Simulation summary

rhombohedral In₃GaO₆ (No. 146), -1.6% (10-10) biaxial strain
functional: CHGNet 0.3.0 (machine-learned potential)
volume: 12.2 Å³/atom

Pt3CuAl4 (R3)
functional: MACE-MPA-0 (machine-learned potential)
lowest optical phonon at the zone centre (negative if imaginary): 83.47 cm⁻¹

cubic Ca₃AsSb (No. 221), +2.4% axial strain in the [110] direction
functional: DFT (PBEsol)
energy relative to the unstrained cell: 2.738 meV/atom
uniaxial stress, positive in tension: 1.182 GPa

trigonal CoPtCu (No. 156), +3% (0001) biaxial strain
functional: DFT (PBEsol)
density of states within about 0.2 eV of the Fermi level: 1.075 states/eV per atom
mean Fermi velocity: 3.200 10⁵ m/s
spin polarisation near the Fermi level: -63.22 %
largest spin moment on one atom: 1.828 μB

rhombohedral scandium orthoaluminate (No. 167)
functional: DFT (PBEsol)
hole mass (harmonic mean over directions): 0.910 m_e

KAlTi2O6 (Pmm2)
functional: DFT (PBEsol)
formation energy: -2.71 eV/atom

trigonal PbSi₇C₈ (No. 156), under 5 GPa
functional: HSE06 hybrid DFT
remark: doubtful: the step to a band edge, which was taken from another method's bands, may not hold here
computed band gap: 0.82 eV

hexagonal Nb₄Al₃C₆ (No. 194)
functional: r2SCAN meta-GGA
density of states within about 0.4 eV of the Fermi level: 0.210 states/eV per atom